{"compound": "β-Si₃N₄(0001) with 6.0 × 10¹⁴ OH/cm² and 6.0 × 10¹⁴ NH/cm²", "system": "etch step (*N)SiF3 + HF(g) + HF(g) → *NH + HF(g) + SiF4(g) (HF breaking the last Si-N back bond, with a second HF as the proton's relay; once the site has reacted with 2 HF), 1.50 nm² cell", "method": "rev-vdW-DF2//r²SCAN+rVV10", "remark": "r2SCAN+rVV10 missed its lab check on barriers; the surface is metastable, as it has a lower form", "saddle-point energy relative to the separated-reactant asymptote [eV]": 0.36}
{"compound": "hydrogenated a-SiCN containing 21 atom % H (Si₄₆N₃₂C₂₆H₂₈ supercell)", "system": "reaction Si-H + HCl → Si-Cl + H2 of one molecule with one Si-H bond, lowest found in a search over such bonds", "method": "rev-vdW-DF2 on r²SCAN+rVV10 geometries", "remark": "barely checked against measurements; the glass is a bond-switching model; this glass's gap and easiest reactions may be those of defects; probably about 0.2 eV too low, to judge by coupled cluster on molecules", "transition-state energy relative to the gas-phase molecule and pristine glass [eV]": 0.70}